β-Si3N4 in #176, vacancy–Ti complex (Va_N–Ti_Si), charge -2, spin 1/2, on the N site with 3 Si at a mean 1.74 Å, about Cs symmetry, nucleus: N with 2 Si at 1.67 Å and 1 Ti at 2.01 Å, 2.01 Å from the atom with the most spin, mean of 2 alike; HSE06; isotropic ¹⁴N hfcc -2.95 MHz; ¹⁴N dipolar HFCC A_dip (A∥ = A_iso + 2A_dip) -0.36 MHz; ¹⁴N nuclear quadrupole coupling constant 1.33 MHz; electric field gradient asymmetry parameter 0.80; Voronoi spin population of the atom 0.008 electrons; l = 0 projected spin population in the atom's PAW sphere -0.001 electrons